DFT results

## initially clean Rh(111) after adsorption of 4.0 N atoms per nm², 0.75 nm² slab cell
r2SCAN+rVV10 results
remark: its electronic state is in doubt; r2SCAN+rVV10's magnetism here may be an artefact; this method missed its lab check on level shifts
work function: 5.65 eV
change in work function from the unmodified surface: 0.41 eV